First-principles data

crystal; space group; case; experiment; functional; remark; theoretical VBM–CBM gap [eV]
orthorhombic Ba2PbTiO6; No. 25; uniaxially strained by -3.6% along [100]; -; DFT-LDA; -; 0.33
hexagonal TlCuAl2O4; No. 187; -; -; LAK; -; 0.00
cubic Ba2OsGaO6; No. 225; -; -; DFT-LDA; not the ground state; 0.00
CaMgFeH6; F-43m; +1.5% biaxial strain in the (110) plane; -; HSEsol; -; 3.87
tetragonal TaNb2Ru9; No. 123; uniaxially strained by -1.6% along [110]; -; GGA-PBE; -; 0.00
cubic Mn3Ge; No. 221; lattice parameters set to Ni3Ge values; unstrained Mn3Ge (phase not stated): band gap 0 eV (a metal, no gap); BLYP; -; 0.00
tetragonal K3Mn2Cl7; No. 139; -; -; HSE; -; 4.11
ZrSnS4; Cmmm; -; -; WC; -; 0.00
B-α CsSnI3; -; uniaxially strained by +1.6% along [001]; -; HSE; -; 0.77
NiPtO4; -; sheet, +1% biaxial strain in its plane; -; GGA-PBE; -; 0.55
tetragonal Sr2TiRuO6; No. 123; -; -; MS2; -; 0.00
In4GaAs5; I-4m2; -; "Ga0.2In0.8As (alloy, F-43m): band gap 0.51 eV (film, 300 K, direct; epitaxial single crystal on (100) GaAs, n = 1e17-1e18 cm-3, electroreflectance)"; HSE; -; 0.21